DFT results

crystal; case; theory; mean S–Ga distance over 2 neighbors of the defect S atom in a 64-site cell with one k-point [Å]; net spin magnetic moment [Bohr magnetons]
CuAu-I ordered In₀.₅Ga₀.₅As; S-for-As substitution paired with an As vacancy defect, In and Ga layered alternately on (001) planes (idealized ordering of a mostly random alloy), defect charge 0, C1 symmetry; DFT-r2SCAN; 2.426; 0